compound, system, functional, remark, lower principal in-plane strain from the bulk's lattice (positive if tensile) [%], higher principal in-plane strain from the bulk's lattice (positive if tensile) [%], energy gained by relaxing the in-plane lattice [meV per cation]
isolated slab with 6 metal-atom layers built from bulk non-polar Pbcn Hf0.5Zr0.5O2 in the (100) orientation, "indexed on a 4.9 × 5.7 × 5.2 Å cell, Hf and Zr in alternate planes, in-plane lattice relaxed, with areas as cut, bare", r²SCAN+rVV10, not checked against measurements, 1.60, 3.05, 19.8
unsupported (-111) nanosheet comprising 3 cationic layers of m-HfO2 (P21/c), "relaxed in-plane lattice parameters, as-cut surface areas, clean surfaces", r²SCAN+rVV10, not checked against measurements, -2.27, -0.57, 23.3
a free-standing (110) film of 2 cation layers cut from tetragonal (P42/nmc) ZrO2, "indexed on a 3.6 × 3.6 × 5.2 Å cell, in-plane lattice relaxed, with areas as cut, bare, held to its symmetry", r²SCAN+rVV10, "not checked against measurements; the film left that phase as it relaxed, and what it became depends on the search", -13.17, -11.1, 445.7
"unsupported ultrathin film of alpha-phase Al2O3 (corundum, R-3c) consisting of 6 cation layers parallel to (11-20)", "indexed with a = 4.8 Å, b = 4.8 Å, c = 13.0 Å, slab cell relaxed in plane, per-area values normalized to the as-cut area, no adsorbates", r²SCAN+rVV10, not checked against measurements, -1.29, 0.35, 4.4
a free-standing (110) film of 10 cation layers cut from rock salt (Fm-3m) MgO, "in-plane lattice relaxed, with areas as cut, bare", r²SCAN+rVV10, not checked against measurements, -3.03, 2.64, 26.6
free-standing (110)-cut membrane of rutile-structured SnO2 (P42/mnm) comprising 4 cationic layers, "relaxed in-plane lattice parameters, as-cut surface areas, clean surfaces", r²SCAN+rVV10, not checked against measurements, -1.39, 0.79, 8.4